DFT results

CdSnO2 (P21/m) / r²SCAN+D3(BJ) / average distance from the Cd site to its 4 nearest neighbors 2.299 Å
tetragonal ZnCdO₂ (P4mm), in the SnZnO₂ lattice / r²SCAN+rVV10 (remark: doubtful) / average distance from the Cd site to its 4 nearest neighbors 2.195 Å
monoclinic Cd₄S₃Se (Pm) / DFT (PBEsol) / average distance from the Cd site to its 4 nearest neighbors 2.555 Å